Compound; Space group; System; Functional; Remark; Result
Si–O bond cleavage in SiF₃-OSi(OH)₃ (a cluster model of SiO₂) by F⁻ in aqueous solution; -; extra explicit waters: 4, etchant: 1 M, mechanism: associative; ωB97M-V/SMD//B3LYP-D4; this method missed its lab check; "ΔG of adduct intermediate IM4 with respect to the separate reactants at 25 °C -20.2 kJ/mol; Gibbs free energy of the fifth transition state (Si–O bond cleavage) relative to the separated reactants at 25 °C -17.1 kJ/mol; Gibbs free energy of the product complex relative to the separated reactants at 25 °C -39.9 kJ/mol"
substitutional Nb at the Si site 5.4 Å below the Sc-terminated ScSi(010) surface; -; axis convention c < a < b; r²SCAN+rVV10 on rescaled rev-vdW-DF2 geometries; the same calculation in rev-vdW-DF2 missed its lab check on pure metals; substitutional formation energy E_form (Nb supplied by solid niobium, Si removed to solid silicon) 3.89 eV
the aqueous cleavage of the Si-O bond of Si(OH)2F-OH by H2PO4⁻; -; 3 further explicit waters, etchant at 1 mol/L, an alternative to the lowest path found, associative path; r²SCAN-D4/SMD//B3LYP-D4; this method missed its lab check; free energy of activation ΔG_act (25 °C, max. rise from reactants or any prior minimum) 38.7 kJ/mol
InGaZnO₄ (IGZO); P2/m, no. 10; nearest-neighbor Fᵢ–Fᵢ pair, ordered cations, spin moment of 1 μB in the -1 charge state and 0 μB in the -2 charge state, with the -2 state in a metastable geometry; DD-r²SCAN + one-dimensional multiphonon theory with HSE06 coupling; "one charge is never the lowest (negative U); other routes probably dominate; such values missed their lab check badly, and real capture can be far faster"; electron capture cross-section σn at 300 K via direct multiphonon emission, defect charge q = -1 before capture 5e-18 cm²
4H-silicon carbide; -; nearest-neighbor Cᵢ–Sc_Si pair, 4H polytype, charge -1, on the Si site with 4 C at 1.88 to 1.89 Å and the C site with 4 Si at 1.89 Å, atom: C with 1 C at 1.35 Å, 1 Si at 1.72 Å and 1 Sc at 2.10 Å, part of the defect; HSE06 ΔSCF on r²SCAN geometries; such values missed their lab check; C 1s BE shift referenced to the mean over C sites in the pristine host -0.12 eV
Ru(C₂H₅)Cl(CO)₃* dissociation to Ru(C₂H₄)Cl(CO)₃* + H* on the RuAl(110) surface exposing both Al and Ru; -; -; optB88-vdW//rev-vdW-DF2; "the same calculation in rev-vdW-DF2 missed its lab check; a ligand is bound by another atom than usual"; barrier height from the adsorbed reactant to the transition state 1.45 eV
C dangling bond with three Si neighbors and an added H atom near the 4H-SiC(0001)/Al₂O₃ interface; -; distance from interface 2 1.0 Å, within 4H-SiC, (0001̄) C-face in contact with Al₂O₃; HISS; "one site in one model; a lower structure may be missing; a lower state of another sort isn't counted; the same calculation in HSE06 missed its lab check"; "H binding energy at fixed charge state q = 0 (free-atom reference, positive = bound) 4.30 eV; H binding energy Eb (vs. free atom, positive = bound, EF at the 4H-SiC VBM) 4.30 eV; hydrogen binding energy referenced to the isolated atom (Fermi energy at the center of the 4H-SiC bandgap, positive if favorable) 4.28 eV; hydrogen binding energy referenced to the isolated atom in the n-type limit (Fermi energy at the CBM of 4H-SiC, positive if favorable) 2.45 eV"
Co (cobalt); P6₃/mmc, no. 194; tensile loading in the [101̄0] direction, uniaxial stress state; GGA-PBEsol; "not checked against measurements; in PBEsol an instability sets in before the peak"; nominal tensile strain at the stress maximum 22.5 %
H at an interstitial site of a-InGaSnZnO (In:Ga:Sn:Zn = 2:1:1:2); -; sample-averaged; HSE06 (relaxed in HSE06); "a learned potential made the glass; not checked against measurements; the RPA puts such levels lower in energy; some of its traps are shallow in r2SCAN, and may ionise in a larger cell"; +1/-1 transition level depth below the conduction band edge, from the global-minimum site of each charge state -0.67 eV
interstitial H near the a-Al₂O₃/a-SiO₂ interface; -; 0.7 Å from interface 1 in a-SiO₂, bonded to 1 O for q = +1 and to 2 Al for q = -1, EF at the VBM of a-Al₂O₃, relative to H₂ molecules; r²SCAN; "one site in one model; not checked against measurements"; "E^f (q = +1) -2.07 eV; E^f (q = 0) 2.20 eV"
zircon-type ZrSiO₄; -; F_O defect, charge 0, spin 1/2, about Cs symmetry, nucleus: Zr with 8 O at 2.12 to 2.31 Å, 3.63 Å from the atom with the most spin; PBEsol on HSE06 geometries; "hardly checked against measurements for such a metal; this charge is never the stable one; the orbital term is left out, and may be large; the isotropic part lacks core polarization"; Zr-91 spin-dipolar hyperfine constant A_dip (A∥ = A_iso + 2A_dip) -0.65 MHz
Y-doped polar orthorhombic HfO₂ (Pca2₁) with Y on 12.5% of cation sites and charge-compensating vacancies on 3.12% of O sites; -; epitaxially strained to the (111) plane of the polar phase at 0% biaxial strain, in its own lowest-energy orientation, single Hf₂₈Y₄O₆₂ SQS; r²SCAN; not checked against measurements; theoretical band gap Eg (counting any defect levels) 4.33 eV
germanium-doped cubic BN (space group F-43m), 6.25% B-site substitution, 5.3×10²¹ cm⁻³; -; periodically repeated neutral dopants, lattice constants fixed at the undoped r2SCAN values, no SOC; HSE06 on r²SCAN geometries; not checked against measurements; "rigid-band EF − E_CBM of the pure host at equal electron concentration 1.160 eV; density of states at EF with the host bands unperturbed and EF shifted to give the same electron concentration 7.8e+21 per eV per cm³"
a-InGaO (In:Ga = 1:1); -; "O atom (bonded to 2 In and 1 Ga; 2.96 Å from the defect) at an O vacancy (charge +2; the missing O was bonded to 3 In and 1 Ga; nearest metals In at 2.4 Å, In at 2.5 Å, Ga at 2.7 Å, In at 2.7 Å and Ga at 3.2 Å)"; r²SCAN; "such values missed their lab check; a learned potential made the glass; the structure isn't a minimum in HSE06"; "electric quadrupole coupling constant C_Q of the O-17 nucleus 5.08 MHz; EFG tensor asymmetry 0.78"
amorphous In-Ga-Zn-O (In:Ga:Zn = 1:2:1); -; "O atom (neighbours Ga at 1.85 Å (which has 4 O), Ga at 1.86 Å (4 O), Zn at 2.00 Å (4 O); 3.36 Å from the defect) at an O vacancy (charge +2; the missing O was bonded to 2 Ga and 1 Zn; nearest metals Zn at 2.1 Å, Ga at 2.3 Å, Ga at 2.9 Å, Ga at 3.0 Å and Zn at 3.7 Å)"; r²SCAN; "such values missed their lab check; a learned potential made the glass"; "electric quadrupole coupling constant C_Q of the O-17 nucleus -2.89 MHz; EFG tensor asymmetry 0.77"
near-interface F-decorated C_Si defect in the polar-face SiO₂/4H-SiC stack; -; distance from interface 1 0.8 Å, within 4H-SiC, (0001) Si-face in contact with SiO₂; r²SCAN; "one site in one model; includes a wider rearrangement of the stack; its depth differs with its charge; not checked against measurements"; F binding energy at fixed charge state q = +1 (free-atom reference, positive = bound) 6.28 eV
amorphous In-Zn oxide (In:Zn = 5:1); -; "O atom (bonded to 3 In and 1 Zn; 2.91 Å from the defect) at an O vacancy holding one H (charge +1; as H on metal; the missing O was bonded to 2 In and 1 Zn; nearest metals Zn at 1.9 Å, In at 2.2 Å, In at 2.6 Å, Zn at 2.7 Å and In at 3.3 Å)"; HSE06 on r²SCAN geometries; "such values missed their lab check; a learned potential made the glass; includes a lasting rearrangement of the glass"; electric quadrupole coupling constant C_Q of the O-17 nucleus 4.81 MHz
bixbyite indium(III) oxide; -; nearest-neighbor Ti_In–Mg_In pair, charge +1, spin 1/2, on the In site with 6 O at a mean 2.18 Å and the In site with 6 O at a mean 2.19 Å, about C1 symmetry, nucleus: Ti with 6 O at 1.93 to 2.06 Å, part of the defect, 1.93 Å from the atom with the most spin; HSE; "not checked against measurements; a lower, rearranged state exists"; "nuclear quadrupole coupling constant CQ of ⁴⁷Ti -16.5 MHz; asymmetry parameter of the electric-field-gradient (EFG) tensor 0.55"
the reaction Si2H6* → 2 SiH3* on Ir(111) precovered with 2.5 Me-amd per nm²; -; 1.61 nm² cell, Me-amd: N,N'-dimethylacetamidinate; harmonic transition-state theory on rev-vdW-DF2; "this method missed its lab check on clean surfaces' barriers; a bond is so stretched that an adsorbate may be little more than its pieces; the path may rise further; only an estimate, as no saddle converged"; base-10 logarithm of the per-site reverse rate constant in s⁻¹ at 300 °C and unit coverages -23.8
fourth transition state in the aqueous cleavage of the Si-O bond of Si(NH2)(OH)2-OSiH3 (a cluster model of silicon oxynitride) by OH⁻ with N(CH3)4⁺; -; "3 further explicit waters, etchant at 1 mol/L, its parts already together, associative path; at this point: Si-O breaks"; B3LYP-D4/C-PCM; -; "distance between the central Si and the leaving O 2.464 Å; magnitude of the imaginary frequency ν‡ 122 1/cm"
ZrB₂ (zirconium diboride); P6/mmm, no. 191; Ge diffusion via vacancies, substitutional on the Zr site, paired with V_Zr; r²SCAN; -; "Q_Bader(Ge), lowest-energy state 0.35 e; Ge magnetic moment in the lowest-energy configuration 0 Bohr magnetons; ΔV_rel (ground state) -2.2 Å3; shortest Ge–B interatomic distance in the most stable configuration 2.08 Å; shortest Ge–Zr interatomic distance in the most stable configuration 2.70 Å"
wurtzite-structure AlN containing 8.33 at.% zinc and 8.33 at.% titanium relative to total cations; -; biaxially strained (-1%) (0001) film, single Al₄₀Zn₄Ti₄N₄₈ SQS, coherent polarization reversal through the layered hexagonal phase; r²SCAN+rVV10; not checked against measurements; "ferroelectric switching energy barrier 430.4 meV per formula unit; reaction energy of polarization switching, E_final − E_initial, without dopant rearrangement 4.1 meV per formula unit; ½ΔP on switching, c-axis component 135.6 μC/cm²"
hexagonal La2O3; P-3m1; Ge on La's site next to Y on La's site, charge 0, spin 1/2, about Cs symmetry, nucleus: O with 1 Ge at 1.92 Å, 2 La at 2.47 Å and 1 Y at 2.51 Å, 1.92 Å from the atom with the most spin; DD-PBE0 on HSE06 geometries; this charge is never the stable one; "¹⁷O A_iso -99.6 MHz; A_dip(¹⁷O) (A∥ = A_iso + 2A_dip) -20.9 MHz; ¹⁷O NQCC -4.58 MHz; integrated spin magnetization in the atom's Voronoi volume 0.141 electrons"
bond-cleaving attack of HF, accompanied by H₃PO₄, on the Si–N bond of the Si3N4 cluster model Si(NH₂)₃-NHSiH₃ in water; -; explicit solvation by 3 extra waters, 1 molar etchant in preassociated form, associative channel; ωB97M-V/SMD//B3LYP-D4; this method missed its lab check; "TS3 free energy relative to the reactants at infinite separation (Si-O bond-forming step with H transfer, T = 25 °C) -46.2 kJ/mol; free energy of adduct intermediate IM3 with respect to the isolated reactants at 25 °C -129.1 kJ/mol; free energy of the H-transfer transition state TS4 relative to the isolated reactants at 25 °C -111.6 kJ/mol"
Sb at the Σ11 (332)[1-10] symmetric tilt grain boundary in bcc Mo; -; one solute atom per 0.93 nm²; RPBE; only its sign in r2SCAN was checked against measurements; solute-induced change in the work of separation per solute atom in the Rice-Wang model, lowest-energy site on either fracture surface (negative = embrittling) -2.37 eV
rutile germania; P4₂/mnm, no. 136; Cd_Ge defect; HSE; -; "no-phonon line energy for electron trapping by the defect in charge state -1 2.33 eV; reorganization energy for electron capture by the q = -1 defect 0.71 eV; average phonon energy for electron capture in charge state -1 80 meV; Huang–Rhys factor (lower bound) for electron capture in the -1 charge state 8.9; classical barrier height Eb for radiationless electron capture at defect charge -1 0.92 eV; emission peak energy for radiative electron capture in charge state -1 1.62 eV"
amorphous SiO2 with 4.1 OH per nm²; -; loss peak (mostly the O-H stretch of OH bonded to Si) in the infrared difference spectrum (after less before, reacting groups only, field normal to the surface, 20 cm-1 line width) of the step O-H* + SiMe3(OMe) → O-SiMe2(OMe)* + CH4, 1.5 nm² cell; r²SCAN+rVV10; "not checked against measurements; one small patch, and a learned potential made the glass; the product may have lower forms"; loss of infrared intensity per cell, expressed as that of a single line of equal height 110 km/mol
oxidation of the Si-Si bond in the SiF₃-Si(SiH₃)(GeH₃)₂ cluster (a model for SiGe) by the HO₂⁻ anion in aqueous medium; -; microsolvated by 3 additional H2O, c(etchant) = 1 mol/L, oxidation in multiple steps; LC-ωPBE-D3(BJ)/SMD//B3LYP-D4; "this method missed its lab check; no saddle was found, so a constrained structure stands in for it"; first transition-state free energy referenced to the reactants at infinite separation (silicon–oxygen bond formation, 25 °C) 28.3 kJ/mol
one Ga atom on free-standing monolayer 1T-ZrS2 with two S vacancies, one in each face and as close as they can be; -; at the transition state for passing through; r²SCAN+rVV10; the spin state depends on the k-mesh; "local magnetic moment on the Ga atom from Hirshfeld partitioning 0.35 Bohr magnetons; total magnetic moment 3 Bohr magnetons"
sapphire (aluminum oxide); -; nearest-neighbor Mg_Al–Mg_Al pair, charge +1, spin 3/2, about C1 symmetry, nucleus: Mg with 6 O at 1.90 to 2.28 Å, part of the defect, 2.01 Å from the atom with the most spin; r²SCAN on HSE06 geometries; "the ground state is unsure; the isotropic part lacks core polarization"; "isotropic hyperfine constant a(²⁵Mg) 1.42 MHz; b(²⁵Mg) = (A∥ − a)/2 0.12 MHz"
the reaction Al(CH3CH(CH2)CH3)(dmap)* → Al(dmap)* + CH3CH(CH2)CH3* on Al/Cu-terminated η2-CuAl(001) (axes b < c < a); -; dmap: 1-dimethylamino-2-propoxide; harmonic transition-state theory on RPBE//rev-vdW-DF2; -; "log10 kf(200 °C) in s⁻¹ 4.8; log10 kf(300 °C) in s⁻¹ 6.2; log10 kf(400 °C) in s⁻¹ 7.3; base-10 logarithm of the per-site reverse rate constant in s⁻¹ at 300 °C and unit coverages 4.1"
AlSb; F-43m; recoiling Sb atom, bonded to 4 Al, 144-atom cell at 0 K, kicked along [0.17 -1 0.01], 48° from pointing at a bonded neighbour, on a line that passes 1.8 Å from the Al atom 4.8 Å ahead, one trajectory after a recoil of 14.3 eV; PBEsol on r²SCAN geometries; not checked against measurements; total formation energy of the relaxed residual defects 5.97 eV